Q: What does PBE0-D3(BJ)//ωB97X-D3(BJ) give for gaseous WCl5(NHtBu) (name: (tert-butylamido)pentachlorotungsten) (remark: not checked against measurements; the ion is at best metastable)?
A: The AIE is 8.63 eV.

Task: estimate the rev-vdW-DF2 result for MoF₆ on B-precovered Mo(321) (16.2 B/nm²) (1.11 nm² cell) (remark: this method missed its lab check on clean surfaces; the search may have missed a lower arrangement of the layer).
Answer: adsorption energy ΔE_ads (exothermic negative) -2.00 eV

Q: What does HSE06 hybrid DFT give for Sc on Al's site next to Ti on Al's site in wurtzite AlN [P63mc] (charge 0, spin 1/2, about Cs symmetry, nucleus: Al with 4 N at 1.88 to 1.91 Å, 2.98 Å from the atom with the most spin, mean of 2 alike) (remark: the isotropic part lacks core polarization)?
A: The ²⁷Al Fermi contact coupling A_iso is 3.45 MHz and the ²⁷Al anisotropic hyperfine constant b (A∥ = a + 2b) is 0.61 MHz.

Task: estimate the LAK on r2SCAN geometries result for bulk GaP (F-43m) in which 3.12% of the phosphorus sites are occupied by carbon (impurity density 7.7×10²⁰ cm⁻³) (periodic array of neutral dopants, at the undoped r2SCAN lattice, no spin-orbit coupling) (remark: not checked against measurements).
Answer: distance of E_F below the VB edge 0.200 eV and ε_c − ε_F 2.446 eV

Q: What does binary-encounter-Bethe (BEB) theory on G0W0 levels//ωB97X-D3(BJ) give for gaseous Rh(C5Me5)(CO) (name: carbonyl(pentamethylcyclopentadienyl)rhodium) (remark: not checked against measurements; a ground state's spin is unsure)?
A: The electron-impact total ionization cross section (TICS) at 50 eV is 36.0 Å², the electron-impact total ionization cross section (TICS) at 70 eV is 37.9 Å², the electron-impact total ionization cross section (TICS) at 100 eV is 36.8 Å², the electron-impact total ionization cross section (TICS) at 200 eV is 29.3 Å², the electron-impact total ionization cross section (TICS) at 500 eV is 17.3 Å² and the electron-impact total ionization cross section (TICS) at 1000 eV is 10.5 Å².

Task: estimate the r2SCAN meta-GGA result for TiSi₂ [Cmcm] (C49 structure, axes a < c < b, in tension along [001], other stresses relaxed).
Answer: initial modulus of elasticity 283 GPa

Q: What does r2SCAN ΔSCF on HSE06 geometries give for a Si atom (bonded to 4 O at 1.59 to 1.80 Å; 2.7 Å from the defect's centre; 4.5 Å into the amorphous SiO2 from the interface) at an O vacancy (charge +2; 5.7 Å into the amorphous SiO2 from the interface) in a stack of orthorhombic Hf0.5Zr0.5O2(100) on amorphous SiO2 (remark: atoms' shifts narrowly missed their lab check; one small model of the interface; the alloy is an ordered stand-in; includes a wider rearrangement of the stack; the frozen core made Si's shifts 12% too large in test molecules)?
A: The Si 2p BE shift (reference: mean peak position inside the amorphous SiO₂, defect absent) is 1.16 eV.

Q: What does ωB97X-D3(BJ) give for gaseous AlMe2(AsH3)⁻ (singlet, in loosely held pieces, anion of: (arsine)dimethylaluminium)?
A: The zero-point energy correction is 2.474 eV.

Task: estimate the G0W0@ωB97X-D3(BJ)//ωB97X-D3(BJ) result for gaseous SiHFCl2 (name: dichlorofluorosilane).
Answer: electron binding energy of occupied level 1, numbered downward from the highest with degenerate levels taken together 12.6 eV, electron binding energy of occupied level 2, numbered downward from the highest with degenerate levels taken together 12.8 eV, electron binding energy of occupied level 3, numbered downward from the highest with degenerate levels taken together 13.3 eV, electron binding energy of occupied level 4, numbered downward from the highest with degenerate levels taken together 14.5 eV, electron binding energy of occupied level 5, numbered downward from the highest with degenerate levels taken together 16.9 eV and electron binding energy of occupied level 6, numbered downward from the highest with degenerate levels taken together 16.9 eV

Q: What does transition-state theory on r2SCAN+rVV10 give for the reaction Si-O + HBr → Si-Br + H-O of one molecule with one Si-O bond in SiO₂ glass of ordinary density modelled by the bond-switching method (at one 1.61 Å bond picked as typical, with the attacked Si bonded to 4 O, and the leaving O to 2 Si at an angle of 146° to the bond) (remark: not checked against measurements; the glass is a bond-switching model; may be several orders of magnitude too high; the attacked bond doesn't fully break; no tunnelling or back reaction)?
A: The decadic logarithm of the rate coefficient in s⁻¹ for a molecule in the site neighbouring the bond at 25 °C is -4.6 and the log10(r/s⁻¹) for the per-bond rate r at 25 °C and an equilibrium gas pressure of 1 bar is -32.2.

Q: What does PBEsol on HSE06 geometries give for interstitial Si in zinc-blende SiC (3C polytype, charge +3, spin 1/2, about C3v symmetry, nucleus: Si with 4 C at 1.81 to 2.01 Å and 1 Si at 2.40 Å, 2.4 Å from the atom with the most spin, mean of 3 alike) (remark: the cell is far too small for this state)?
A: The net spin within the atom's Voronoi cell is 0.024 electrons.

Q: What does ωB97X-D3(BJ) give for the transition state of the gas-phase protolysis Hf(N(CH3)2)4 + H2O2 → Hf(N(CH3)2)3(OOH) + HN(CH3)2 (singlet path)?
A: The length of the forming H–N bond is 1.29 Å and the MBO of the forming H–N bond is 0.44.

Task: estimate the HSE06 hybrid DFT result for substitutional Os on the Hf site in monoclinic HfO₂ (charge +3, spin 1/2, about C1 symmetry, nucleus: O with 1 Os at 2.16 Å, 3 Hf at 2.19 to 2.29 Å and 1 O at 2.47 Å, 2.16 Å from the atom with the most spin).
Answer: isotropic hyperfine interaction with the oxygen-17 nucleus -2.13 MHz, ¹⁷O anisotropic hfi parameter (A∥ − a)/2 -3.64 MHz, ¹⁷O quadrupolar coupling constant C_Q -5.17 MHz, electric field gradient asymmetry parameter 0.13, net spin within the atom's Voronoi cell 0.017 electrons and site-projected net spin of p character (PAW sphere) 0.010 electrons

Task: estimate the rev-vdW-DF2 result for the reaction Co(iPr-dad)2* → Co(iPr-dad)* + iPr-dad* on Co/Si-terminated CoSi(100) precovered with 0.6 iPr-dad per nm² (1.56 nm² cell, iPr-dad: 1,4-diisopropyl-1,4-diazabutadiene) (remark: this method missed its lab check on clean surfaces' barriers; close to its periodic image, so may depend on the cell's size; a lower path may have been missed; only an estimate, as no saddle converged).
Answer: activation energy from the adsorbed reactant 1.75 eV

Q: What does r2SCAN+rVV10 give for a shorted capacitor of wurtzite ZnO (0001) between N-ended MoN(0001) electrodes (8 cation planes thick, NiAs-type MoN strained to fit the film, abrupt single-domain model, at the interface that the polarization points away from) (remark: not checked against measurements; an electrode reconstructed)?
A: The vertical distance between the outermost film cations and the electrode's surface plane is 2.22 Å, the Δz_buckling (first electrode layer) is 0.08 Å, the area-normalized Bader charge of the adjacent half-electrode is -1.14 e/nm², the mean Bader charge q_Bader of the film's outermost O is -1.05 e and the Δz_max of the film's O beyond its outermost cations is 0.79 Å.

Task: estimate the RPBE ΔSCF on r2SCAN+rVV10 geometries result for an As atom (bonded to 3 H, and to Ta of the surface) of intact adsorbed AsH3 on bare cubic TaN(100), distorted (coverage 0.65 per nm²) (remark: not checked against measurements; the thin slab distorts; the surface is metastable, as it has a lower form; the slab is probably too thin, so it may be 0.4 eV off; at best metastable, as a reacted form is lower).
Answer: XPS chemical shift of As 3d5/2 vs. As bonded to 3 H in AsH₃(g) (adsorbate-free surface work function added) -2.15 eV

Task: estimate the r2SCAN ΔSCF result for an In atom (with a share of the trapped electrons; neighbours O at 2.09, 2.13 and 2.20 Å; nearest metal In at 2.93 Å; 4.35 Å from the defect) at an O vacancy holding one H (charge -1; as H on metal; the missing O was bonded to 2 In and 1 Ga; nearest metals Ga at 1.9 Å, In at 2.3 Å, In at 2.3 Å, In at 3.3 Å and In at 3.5 Å) in amorphous InGaZnO_x (In/Ga/Zn molar ratio 3/2/1) (remark: not checked against measurements; a learned potential made the glass; it may ionize in a larger cell; metals trap two of the electrons, and in HSE06 such forms are almost never as stable as charge +1; without the cell's charged background, about 0.2 eV higher per unit of positive charge).
Answer: ΔE_B(In 3d) with respect to the pristine-film In average -0.80 eV

Task: estimate the RPBE on r2SCAN geometries result for Fe diffusion by exchange with a vacancy in ZrN [Fm-3m] (on N's site, paired with a vacancy of N) (remark: not checked against measurements; activation energies built on it missed their lab check).
Answer: E_m (3D) 2.49 eV and highest transition-state energy among the impurity hops, referenced to the ground-state impurity–vacancy complex 1.95 eV

Task: estimate the rev-vdW-DF2 result for the reaction Ru(Me-amd)2(CO)2(g) + Al(CH3)3(g) → RuAl(s) + 7/2 C2H4(g) + 4 HCN(g) + 2 CO(g) + 9/2 H2(g) (Me-amd: N,N'-dimethylacetamidinate) (remark: this method missed its lab check, putting depositions too far uphill).
Answer: reaction energy (electronic) 10.17 eV, Gibbs free energy change at 200 °C for gaseous reactants and products each at 1 bar 0.90 eV, Gibbs free energy change at 300 °C for gaseous reactants and products each at 1 bar -0.72 eV and Gibbs free energy change at 400 °C for gaseous reactants and products each at 1 bar -2.34 eV

Q: What does TASK give for H_i in the interfacial region of Si₃N₄ on Si(111) (5.8 Å into the Si from interface 1, bonded to 2 Si at charge +1, bonded to 1 Si at charge -1) (remark: one site in one model; shallow levels aren't counted)?
A: The ground-state charge state in the p-type limit (E_F at the Si VBM) is 1 e and the most stable charge state for a Fermi level at the Si conduction-band edge is -1 e.

Task: estimate the r2SCAN meta-GGA result for a Ga atom (bonded to 4 O at 1.79 to 1.92 Å) in amorphous In-Ga oxide (In:Ga = 1:5) (defect-free, quenched sample 5) (remark: such values missed their lab check; a learned potential made the glass).
Answer: NQCC C_Q for Ga-71 23.6 MHz and quadrupolar asymmetry parameter η_Q 0.54

Task: estimate the rev-vdW-DF2 result for the MoSi₂(110) surface step MoOBr₄(a) → MoBr₄(a) + O(a) (tetragonal phase, Mo/Si-terminated) (remark: this method puts whole depositions too far uphill).
Answer: reaction energy at infinite separation of the adsorbed species -0.69 eV

Q: What does DD-PBE0 give for N occupying the oxygen site in amorphous 1:1:4 In-Ga-Zn oxide (remark: a learned potential made the glass; not checked against measurements, and a related check on crystals missed; a single hole may be bound too weakly)?
A: The SD of the (+1/0) CTL over sites is 0.44 eV and the standard deviation of ε(+1/0) − E_VBM across sites is 0.42 eV.

Task: estimate the r2SCAN meta-GGA result for an O atom (bonded to 1 In and 3 Zn; 2.84 Å from the defect) at interstitial H (charge -1; as a hydroxyl; nearest metals Zn at 2.5 Å, Zn at 2.6 Å, Zn at 2.6 Å, Zn at 2.7 Å and In at 2.7 Å) in amorphous In-Zn-O with In:Zn = 1:5 (remark: such values missed their lab check; a learned potential made the glass; it may ionize in a larger cell; metals trap two of the electrons, and in HSE06 such forms are almost never as stable as charge +1; includes a lasting rearrangement of the glass).
Answer: C_Q(¹⁷O) 2.57 MHz and quadrupolar asymmetry parameter η_Q 0.76

Task: estimate the HSE06 (relaxed in HSE06) result for an O vacancy in amorphous In-Sn-Zn oxide (In:Sn:Zn = 4:1:1) (mean over sites) (remark: a learned potential made the glass; not checked against measurements; the RPA puts such levels lower in energy; some of its traps are shallow in r2SCAN, and may ionise in a larger cell; leaves out sites that trap nothing; at some sites another trap is over 1 eV lower).
Answer: (2+/0) thermodynamic transition level below the conduction band edge -0.63 eV, (+2/0) charge transition level below the conduction band minimum, after any downhill hop in each charge state -0.80 eV and E_C − ε(+2/0), both charge states at one site -0.26 eV

Task: estimate the r2SCAN+rVV10 result for the reaction B(C2H5)3(g) + H* → B(C2H5)2* + C2H6(g) (exchange with a surface group; the molecule's C atom bonds to the surface group's H atom, and the rest of the molecule stays on the surface) at a surface Ga atom on GaN(0001) with adsorbed H (H on three top atoms in four, 1.05 nm² cell) (remark: not checked against measurements).
Answer: E_ads before reaction (negative = bound) -0.68 eV, reaction energy from separated reactants to separated products 0.30 eV, reaction energy from separated reactants to adsorbed products, before desorption -0.23 eV and desorption energy of the gaseous product 0.53 eV

Task: estimate the optB88-vdW//rev-vdW-DF2 result for the elementary step CHCHCCHCH* + O* → CHCHCCHC* + OH* on Rh(100) (remark: not checked against measurements).
Answer: reaction energy at infinite separation of the adsorbed species 0.40 eV

Task: estimate the transition-state theory with Eckart tunneling on ωB97M-V//ωB97X-D3(BJ) (ωB97X-V for some structures) result for the exchange reaction NiCl₂(g) + SiH₂Cl₂(g) → NiHCl(g) + SiHCl₃(g) (remark: not checked against measurements).
Answer: log₁₀ of the second-order rate constant (cm³ molecule⁻¹ s⁻¹) in the infinite-pressure limit at 100 °C -19.1, log₁₀ of the second-order rate constant (cm³ molecule⁻¹ s⁻¹) in the infinite-pressure limit at 200 °C -18.0, log₁₀ of the second-order rate constant (cm³ molecule⁻¹ s⁻¹) in the infinite-pressure limit at 300 °C -17.2 and log₁₀ of the second-order rate constant (cm³ molecule⁻¹ s⁻¹) in the infinite-pressure limit at 400 °C -16.7

Task: estimate the r2SCAN with HSE06 band edges + a polaron self-interaction correction result for substitutional W on the Ti site in rhombohedral BaTiO₃ [R3m] (remark: such peaks were too low in GaN).
Answer: photoluminescence peak energy for radiative recombination of a valence-band hole with the defect in charge state +1 2.46 eV

Task: estimate the r2SCAN meta-GGA result for an O atom (bonded to 1 In and 2 Zn; to 2 In and 2 Zn without the defect; 3.03 Å from the defect) at interstitial H (charge -1; as H on metal; nearest metals Zn at 1.6 Å, In at 1.9 Å, Ga at 3.4 Å, Zn at 3.5 Å and Zn at 3.5 Å) in amorphous InGaZnO_x (In/Ga/Zn molar ratio 2/1/2) (remark: not checked against measurements; a learned potential made the glass; usually not the lowest form at this charge; without the cell's charged background, about 0.2 eV higher per unit of positive charge; with the core hole its sign may differ).
Answer: O 1s binding energy shift without final-state effects, relative to the O average in the defect-free film -0.24 eV and initial-state O 1s core-level shift (CLS) from the same atom's binding energy in the pristine structure -0.03 eV

Task: estimate the LAK on r2SCAN geometries result for a Zn atom (neighbours O at 1.92, 1.95, 2.02 and 2.11 Å; nearest metal Ga at 2.83 Å; 3.29 Å from the defect) at an O vacancy (charge +2; the missing O was bonded to 3 Ga; nearest metals Ga at 1.8 Å, Ga at 1.8 Å, Ga at 2.3 Å, Zn at 3.3 Å and Zn at 3.4 Å) in amorphous Ga-Zn-O with Ga:Zn = 1:1 (remark: such values missed their lab check; a learned potential made the glass; includes a lasting rearrangement of the glass).
Answer: ⁶⁷Zn quadrupole coupling constant (C_Q) -21.2 MHz and quadrupolar asymmetry parameter η_Q 0.63

Q: What does HSE06 hybrid DFT give for interstitial O near the a-HfO₂/a-InGaZn₄O₇ interface (0.5 Å into the amorphous InGaZn4O7 from interface 1, bonded to 1 Ga + 1 In + 2 Zn at charge 0, bonded to 1 Ga + 1 In + 2 Zn at charge -2) (remark: one site in one model; a metastable level; the glass itself may hold the carrier; includes a wider rearrangement of the stack; the defect moves or rebonds away from this site; this method missed its lab check)?
A: The E_t − E_v (0/-1), a-InGaZn₄O₇ is 2.20 eV, the trap depth below the conduction band of amorphous InGaZn₄O₇, 0/-1 transition is 0.27 eV, the E_t − E_v (0/-1), a-HfO₂ is 1.90 eV, the trap depth below the conduction band of amorphous HfO₂, 0/-1 transition is 3.65 eV, the E_t − E_v (-1/-2), a-InGaZn₄O₇ is 1.64 eV and the trap depth below the conduction band of amorphous InGaZn₄O₇, -1/-2 transition is 0.83 eV.